AuCuInBi in P3m1 by GGA-PBEsol -> average DOS within approximately ±0.2 eV of the Fermi level 0.320 states/eV per atom, direction-averaged Drude plasma frequency 6.999 eV, basal-plane Drude plasma energy ħω_p 7.388 eV, c-axis Drude plasma frequency 6.149 eV, direction-averaged resistivity scaling figure of merit (ρ0λ) 11.27 10⁻¹⁶ Ω m², product of resistivity and electron mean free path in the ab plane 10.24 10⁻¹⁶ Ω m²